At the HSE06 with spin–orbit coupling level, the GaP<sub>0.8125</sub>Sb<sub>0.1875</sub>/MgS<sub>0.5625</sub>Se<sub>0.4375</sub> heterojunction, pseudomorphic on GaAs(110) (remark: this method failed a lab check: barrier for electrons) shows a band offset CBM(second layer) − CBM(first layer) of 0.249 eV. At the HSE06 with spin–orbit coupling level, the Al<sub>0.5</sub>Ga<sub>0.5</sub>As<sub>0.8125</sub>Sb<sub>0.1875</sub>/In<sub>0.1875</sub>Ga<sub>0.8125</sub>As heterojunction, pseudomorphic on GaAs(110) shows a band offset CBM(second layer) − CBM(first layer) of -0.365 eV, a band offset VBM(first layer) − VBM(second layer) of -0.046 eV, a theoretical band gap E<sub>g</sub> of the first layer of 1.468 eV and a theoretical band gap E<sub>g</sub> of the second layer of 1.057 eV. At the HSE06 with spin–orbit coupling level, the Al<sub>0.625</sub>Ga<sub>0.375</sub>N/Al<sub>0.0625</sub>Ga<sub>0.9375</sub>N heterojunction, pseudomorphic on GaN(0001) shows a band offset CBM(second layer) − CBM(first layer) of -0.660 eV, a theoretical band gap E<sub>g</sub> of the first layer of 4.310 eV and a theoretical band gap E<sub>g</sub> of the second layer of 3.346 eV. At the HSE06 with spin–orbit coupling level, the Al<sub>0.0625</sub>Ga<sub>0.9375</sub>P<sub>0.5</sub>Sb<sub>0.5</sub>/Ge heterojunction, pseudomorphic on GaAs(110) (remark: this method failed a lab check: barrier for electrons) shows a band offset CBM(second layer) − CBM(first layer) of -0.112 eV.